Computed values

ZrSeS (P2/m) by r²SCAN+D3(BJ) => volume 24.2 A^3/atom
HfZrTi2Te8 (P2/m), 1 + 1 superlattice by vdW-DF-C09 => density of states N(E) averaged over approximately E_F ± 0.4 eV 0.444 states/eV per atom
Cd2SiGeN4 (I-4), 3 + 3 superlattice by HSE => crystal density 6.398 g/cm³, average nearest-neighbor distance 1.910 angstrom, cell length a 4.849 angstrom, unit cell dimension c 25.27 angstrom, mean interatomic distance between silicon and its 4 nearest neighbouring atoms 1.750 angstrom, mean interatomic distance between germanium and its 4 nearest neighbouring atoms 1.854 angstrom
InBiTe2 (R-3m) by BLYP => C44 15.39 GPa, ν_VRH 0.218, polycrystalline longitudinal elastic wave velocity v_l 2.548 km s⁻¹, aggregate shear-wave velocity V_S 1.529 km s⁻¹, Debye temperature from elastic wave velocities 148.7 K
tetragonal scheelite BiVO4 (I4_1/a) by r²SCAN => calculated energy band gap 2.39 eV
TiAl2 (Cmmm) by GGA-PBEsol => formation enthalpy -0.44 eV atom⁻¹
HfNiGe (P-6m2) by DFT-LDA => calculated energy band gap 0.00 eV
V2CoNiSi2 (P-6m2), 1 + 1 superlattice by r²SCAN => volume 11.7 A^3/atom
La2AlFeO6 (R-3m), 2 + 2 superlattice by vdW-DF2 (remark: doubtful: it includes the strain energy of another functional's geometry) => formation enthalpy -3.12 eV atom⁻¹
ZrPtCuIn (P42/mmc) by r²SCAN => volume 17.4 A^3/atom
Ba4Cu3Ag3 (P2/m), 1 + 1 superlattice by vdW-DF (remark: doubtful: it includes the strain energy of another functional's geometry) => formation enthalpy -0.25 eV atom⁻¹
MoPt (Pmma) by GGA-PBEsol => formation enthalpy -0.36 eV atom⁻¹